Compound  Case  Functional  Remark  Lowest Hirshfeld spin population on one carbonyl ligand  Highest Hirshfeld spin population on one carbonyl ligand
gaseous Mn(NH2)(CO)3⁺  sextet, cation of: amidotricarbonylmanganese  ωB97X-D3(BJ)  a ground state's spin is unsure  0.08  0.09